{"formula": "one N atom replacing one O atom in amorphous Ga-Zn oxide (Ga:Zn atomic ratio 1:2)", "case": "charge +1, as N bonded to an O, with O bonded to Ga at 1.92 Å, Ga at 1.99 Å, and N bonded to Ga at 1.93 Å, Zn at 2.04 Å, Ga at 2.11 Å", "xc": "r2SCAN", "remark": "a learned potential made the glass", "O-N bond length [Å]": 1.542, "highest harmonic wavenumber of the defect's atoms, with the host held [cm-1]": 750, "Bader charge of that O [e]": -0.93, "Bader charge of that N [e]": -0.89}